Task: estimate the AM05 result for SnInAg2 (#123).
Answer: electronic density of states near the Fermi level (within about 0.4 eV) 0.344 states/eV per atom

Task: estimate the r2SCAN result for Zn on the Si site (ZnSi) (14-fold site) in NbTiSi4 (#22) (doped with 25% zinc).
Answer: electronic density of states near the Fermi level (within about 0.4 eV) 0.500 states/eV per atom